{"compound": "NiCu2Sn4", "space_group": "C2/m", "system": "-1% uniaxial strain along [001]", "method": "GGA-PBEsol", "remark": "without LO-TO splitting", "maximum zone-center phonon frequency (no LO-TO splitting) [1/cm]": 236}